r2SCAN with HSE06 band edges run on ZrPO4F (space group C2/c), F_O, 8f lattice site located at 0.16, 0.01, 0.41 finished: transition level above valence band (+1/-1) = 4.48 eV, transition level below conduction band (+1/-1) = 1.65 eV
DFT-r2SCAN run on ZnSiAs0.75P1.25 (space group I-42d), random alloy finished: formation energy = -0.3 eV/atom